Calculated properties

Fe4Ni5, (100) film, about 11 Å thick ({110} on the underlying cubic axes), with Mn for the outermost Fe
functional: HISS
D(E) averaged from about 0.2 eV below to about 0.2 eV above E$_{F}$: 0.216 states/eV per atom
spin polarization ratio near the Fermi energy: 20.78 %
largest on-site spin moment: 4.255 μB

VNbCSn (P-6m2)
functional: DFT-HSE06
D(E) averaged from about 0.2 eV below to about 0.2 eV above E$_{F}$: 0.433 states/eV per atom